Computed values

Task: estimate the DFT-r2SCAN result for an O atom (bonded to 2 Ga and 1 Zn at 1.82 to 1.95 Å) in amorphous In-Ga-Zn-O (In:Ga:Zn = 1:1:2) (undefected host, quenched structure no. 1) (remark: such values missed their lab check; a learned potential made the glass).
Answer: NQCC C_Q for ¹⁷O 4.83 MHz and quadrupole asymmetry parameter η 0.66

Q: What does PBEsol (partly with r2SCAN force constants) + T-matrix and Boltzmann transport give for a lead-for-gallium substitution in wurtzite gallium mononitride (charge state +1, free-carrier scattering neglected, defect concentration 1 × 10²⁰ cm⁻³, directionally averaged) (remark: the same calculation in r2SCAN missed its lab check on dopants that give free carriers; the defect's scattering is probably a little low; from a small supercell, whose images affect the defect strongly)?
A: The relative reduction in κ$_{ph}$ (300 K) is 58 % and the defect-induced thermal resistivity at 300 K is 6.1 m K/kW.

Q: What does PBE0-D3(BJ)/SMD//B3LYP-D4 give for aqueous-phase scission of the gallium–arsenic bond in GaCl$_{2}$(H$_{2}$O)-AsH$_{2}$ (a molecular model for GaAs) by H$_{3}$PO$_{4}$ (3 additional explicit waters, etchant concentration 1 mol/L, via initial coordination of the entering group to the metal) (remark: this method missed its lab check; the change with temperature is unreliable; the metal has fewer neighbors than in many solids, so may react far more easily than its film; the metal may hold too few waters; ωB97M-V's barriers on metals are below measured ones)?
A: The log10 of the Eyring rate constant per bond (s⁻¹) at 80 °C and 1 M etchant is 4.9 and the log10 of the Eyring rate constant per bond (s⁻¹) at 160 °C and 1 M etchant is 4.8.

Task: estimate the HSE06 on r2SCAN geometries result for an In atom (with a share of the trapped electrons; neighbours O at 2.20, 2.23 and 2.25 Å; nearest metal Zn at 2.69 Å; 4.03 Å from the defect) at interstitial H (charge -1; as a hydroxyl; nearest metals Zn at 2.5 Å, Ga at 2.8 Å, In at 2.9 Å, Zn at 3.0 Å and Ga at 3.1 Å) in melt-quenched amorphous InGaZnO$_{4}$ (quench rate 270 K/ps) (remark: such values missed their lab check, which had only other elements; a learned potential made the glass; metals trap two of the electrons, and in HSE06 such forms are almost never as stable as charge +1; includes a lasting rearrangement of the glass).
Answer: ¹¹⁵In NQCC (C_Q) -413 MHz and quadrupole asymmetry parameter η 0.28